We ran r2SCAN+rVV10 on CsCaTmCl6 in P312 and found that its electron effective mass in the ab plane is 3.1 m0 and its c-axis electron effective mass is 6.8 m0.

When Ba9Sc2Si6O24 in R-3 is calculated with r²SCAN, the B/G ratio is 1.71, the longitudinal speed of sound is 5.63 km/s, the transverse sound velocity is 3.23 km/s, the average acoustic velocity is 3.59 km/s, the Debye temperature θD is 432 K and the lower limit of lattice thermal conductivity is 1.1 W m⁻¹ K⁻¹.

We ran r2SCAN+rVV10 on C6H8GdNO9S in P-1 and found that its number of electrons in occupied 4f states per Gd atom is 7.0, its Gd 4f-band center vs. VBM (occupied states) is -2.71 eV, its number of electrons in occupied 2p states per C atom is 2.5, its C 2p-band center vs. VBM (occupied states) is -5.14 eV, its number of electrons in occupied 2p states per O atom is 4.8 and its O 2p-band center vs. VBM (occupied states) is -3.33 eV.

We ran r²SCAN on AuZn₆Ga₂ in Immm and found that its wavelength of the dip in R(λ) is 520 nm and its dip reflectivity R_dip is 65 %.

When V₄Cr₃Ir in P4/mmm is calculated with r²SCAN, the 450 nm reflectance is 61 %, the 550 nm reflectance is 58 %, the 633 nm reflectance is 56 % and the 650 nm reflectance is 56 %.

When Sr₂FeNbO₆ in P4/mmm is calculated with r2SCAN+U shifted to the HSE06 gap, the lowest photon energy with direct absorption coefficient α_dir ≥ 1 μm⁻¹ is 3.64 eV, the calculated E_onset − Eg is 0.56 eV, the lowest photon energy with direct absorption coefficient α_dir ≥ 10 μm⁻¹ is 4.12 eV, the direct contribution to the absorption coefficient at 589 nm is 0.00 per μm and the η_max of an ideal 0.5 μm thick solar cell (direct transitions only) is 0.7 %.

We ran r²SCAN on EuRhTeO₆ in P3̄1c and found that its mean Bader charge on europium atoms is 2.13 e, its mean Bader charge on rhodium atoms is 1.48 e, its mean Bader charge on tellurium atoms is 3.36 e and its mean Bader charge on oxygen atoms is -1.16 e.

We ran r²SCAN on Zr₅Rh₂In₄ in Pbam and found that its ε2 at 0.5 eV excluding the intraband (Drude) term is 54, its ε2 at 0.75 eV excluding the intraband (Drude) term is 46, its ε2 at 1 eV excluding the intraband (Drude) term is 42, its ε2 at 1.25 eV excluding the intraband (Drude) term is 32, its ε2 at 1.5 eV excluding the intraband (Drude) term is 30 and its ε2 at 2 eV excluding the intraband (Drude) term is 24.